{"formula": "Cr3Si", "sg": "Pm-3n, #223", "case": "(100)-oriented surface, Cr2Si termination above Cr and, on the other side, Cr termination above Cr2Si", "xc": "DFT (r2SCAN)", "average surface energy of the two slab faces [J/m²]": 2.37, "average tensile surface stress (τ_11 + τ_22)/2 [N/m]": -1.8}
{"formula": "Tb4PtGa12", "sg": "Im-3m, #229", "case": "(110)-oriented surface, a half layer of Ga termination above 2 Ga and Tb2Ga2 and, on the other side, a half layer of Ga termination above Tb2PtGa2", "xc": "DFT (r2SCAN)", "average surface energy of the two slab faces [J/m²]": 1.22, "average tensile surface stress (τ_11 + τ_22)/2 [N/m]": 1.0}
{"formula": "MnNb4S8", "sg": "P63/mmc, #194", "case": "(0001)-oriented surface, Mn termination above 4 S and, on the other side, 4 S termination above 4 Nb", "xc": "DFT (r2SCAN)", "average surface energy of the two slab faces [J/m²]": 0.53, "average tensile surface stress (τ_11 + τ_22)/2 [N/m]": -0.1}
{"formula": "Sr6SnO8", "sg": "Fm-3m, #225", "case": "(100)-oriented surface, O termination above Sr4O2 and, on the other side, Sr2SnO4 termination above O", "xc": "DFT (r2SCAN)", "average surface energy of the two slab faces [J/m²]": 0.61, "filled surface-state level above E_v [eV]": 0.37, "average tensile surface stress (τ_11 + τ_22)/2 [N/m]": 1.2}
{"formula": "Nb4FeP", "sg": "P4/mcc, #124", "case": "(110)-oriented surface, 1.5 Nb (out of 2 Nb) termination above Nb and, on the other side, 0.5 Nb (out of 2 Nb) termination above Nb", "xc": "DFT (r2SCAN)", "average surface energy of the two slab faces [J/m²]": 2.72, "average tensile surface stress (τ_11 + τ_22)/2 [N/m]": 0.2}
{"formula": "shandite-type Pd3Pb2Se2", "case": "(01-12)-oriented surface, PdPb2 termination above Se and, on the other side, Se termination above 2 Pd", "xc": "DFT (r2SCAN)", "average surface energy of the two slab faces [J/m²]": 0.79, "average tensile surface stress (τ_11 + τ_22)/2 [N/m]": 1.1}
{"formula": "Sr2SnO4", "sg": "P42/ncm, #138", "case": "(110)-oriented surface, Sr2SnO4 termination above O and, on the other side, O termination above Sr", "xc": "DFT (r2SCAN)", "average surface energy of the two slab faces [J/m²]": 1.08, "filled surface-state level above E_v [eV]": 0.46, "surface LUMO depth below the bulk conduction band minimum [eV]": 0.64, "average tensile surface stress (τ_11 + τ_22)/2 [N/m]": 1.2}
{"formula": "Cd2GeSiP4", "sg": "I-4, #82", "case": "(001)-oriented surface, a half layer of CdGe termination above 2 P", "xc": "DFT (r2SCAN)", "average surface energy of the two slab faces [J/m²]": 1.01, "surface LUMO depth below the bulk conduction band minimum [eV]": 0.93, "average tensile surface stress (τ_11 + τ_22)/2 [N/m]": 0.7}